Ir3Rh2 [#139], neutral Rh vacancy, 25-atom simulation cell; DFT (PBEsol); average DOS within approximately ±0.4 eV of the Fermi level: 1.099 states/eV per atom
Mn6Rh5Pd [#65]; hybrid DFT (HSE06); magnetization M: 2.37 Bohr magnetons per atom
Cs4TeSeO8 [#65]; DFT (r2SCAN); calculated density: 5.777 g/cm^3; mean NN distance: 2.152 Å; a: 5.684 Å; lattice constant b: 15.41 Å; unit-cell parameter c: 5.685 Å; Te–neighbour distance averaged over the 6 closest atoms: 1.976 Å
uranium nitride chloride [#129]; PBEsol+SOC; maximum site-projected spin moment: 1.464 μ_B; largest orbital moment magnitude on any atom: 1.572 μ_B
Ba2AgIn7 [#21], Zn on the In site (site 1 of 5), 1 of 21 replaced; DFT (r2SCAN); substitution energy: 0.31 eV
Nb2Cr3Fe [#166], Mo on the Nb site, 1 of 8 replaced; vdW-DF-cx; average DOS within approximately ±0.4 eV of the Fermi level: 1.282 states/eV per atom; spin polarization near the Fermi level: 5.19 %; total spin moment per cell: 8.036 μ_B; maximum site-projected spin moment: 1.314 μ_B
BaH5O3Cl [P4/nmm], Sr substituting for Ba, 1 in 4; r2SCAN+D3(BJ); substitution energy: 0.21 eV
AuInSn2 [#160]; PET-OMAD-S (machine-learned potential) (remark: doubtful: it relaxed to a cell whose proportions differ from the given one's by over 8%); elastic stiffness c44: 11.80 GPa; Poisson's ratio from the Hill-averaged bulk and shear moduli: 0.437; polycrystalline longitudinal sound velocity: 2.599 km/s; shear sound speed (polycrystalline): 0.867 km/s; Debye temperature derived from elastic moduli: 99.77 K
Al3As2Sb [#186]; DFT (PBEsol); hole effective mass m_h* harmonically averaged over directions: 0.248 m₀; polycrystalline shear modulus in the Voigt-Reuss-Hill approximation: 33.94 GPa; Young's modulus (Voigt–Reuss–Hill average): 86.58 GPa; elastic stiffness c11: 113.6 GPa; elastic stiffness c12: 43.65 GPa
wolframite-type scandium tantalate, Hf on the Ta site, 1 of 4 replaced; DD-RSH-CAM (remark: doubtful: the k-mesh, or the interpolation on it, may be too coarse); calculated electronic gap between occupied and empty levels: 1.029 eV
TaNb2Mo8 [#12]; DFT (PBEsol); average DOS within approximately ±0.4 eV of the Fermi level: 0.535 states/eV per atom
Nb2W4Mo3 [P-3m1], (0001) surface, 8.2 Å film; DFT (r2SCAN); surface energy γ: 3.21 J/m^2